DFT results

LiFeAsO4 (space group No. 20) by a learned potential, Reuss's bound at 300 K, on a structure that the potential relaxed and DFT didn't => Reuss bulk modulus at 300 K by a learned potential 41.4 GPa
hafnium gallium antimonide (Hf2GaSb3) (space group No. 115) by a learned potential, Reuss's bound at 300 K, on a structure that the potential relaxed and DFT didn't => Reuss bulk modulus at 300 K by a learned potential 99.4 GPa
copper zirconium nitride (CuZr2N3) (space group No. 166) by a learned potential, Reuss's bound at 300 K, on a structure that the potential relaxed and DFT didn't => Reuss bulk modulus at 300 K by a learned potential 196.2 GPa
WRe4OsC3 (space group P63mc) by a learned potential, Reuss's bound at 300 K, on a structure that the potential relaxed and DFT didn't => Reuss bulk modulus at 300 K by a learned potential 396.0 GPa